Calculated properties

| Crystal | Space group | System | Functional | Remark | Result |
|---|---|---|---|---|---|
| A15 NiV3 | - | - | r2SCAN meta-GGA | - | bulk modulus K 202 GPa |
| Al2O7Pr2Sr | I4/mmm | - | r2SCAN+rVV10 | - | energy separation to the next conduction band at the CBM 1.85 eV; minimum VB1–VB2 splitting over states near the VBM 0.00 eV; lowest hole effective mass in any crystal direction 0.95 m_0; abs(E_v↑ − E_v↓) 0.00 eV; splitting between the top two valence bands at the VBM 0.02 eV |
| LiO2Rb | C2/m | - | r2SCAN meta-GGA | - | energy relative to the most stable decomposition products 22 meV atom⁻¹ |
| Al4GaSb5 | Cmc2_1 | - | r2SCAN+rVV10 | - | magnetic moment 0.00 Bohr magnetons per atom |
| Ba5O28Ru9 | P1 | - | r2SCAN meta-GGA | - | density ρ 5.21 g cm⁻³; energy relative to the most stable decomposition products 12 meV atom⁻¹; E_coh 5.16 eV per atom |
| CaTi2O4 | Cmcm | - | r2SCAN meta-GGA | - | bulk modulus K 195 GPa |
| As6O25Si5 (10-14) surface | R-3 | against: CdTe | HSE06, as a correction to r2SCAN+rVV10 | - | HSE06-calculated ionization energy (IE) 10.95 eV; E_vac − E_C (HSE06) 5.09 eV |
| Al2Ba7Bi (010) surface | Cmc2_1 | - | r2SCAN meta-GGA | on (010), next to Al and Ba | energy barrier for N2 dissociation from the molecularly adsorbed state (r²SCAN) 0.82 eV; dissociative chemisorption energy of N2 with fragments on neighbouring sites at the r²SCAN level -3.69 eV |
| Co2MnN3 | Cc | - | r2SCAN meta-GGA | - | volume 10.0 A^3/atom |
| CsNaMnAs2O6 | Pc | - | r2SCAN+U | - | magnetic moment 0.00 Bohr magnetons per atom |
| Ca3OSn | P6_3/mmc | - | r2SCAN meta-GGA | - | ΔE_f -1.79 eV per atom |
| As2Ge12HgSn2 | P-3m1 | - | r2SCAN+rVV10 | - | magnetic moment 0.00 Bohr magnetons per atom |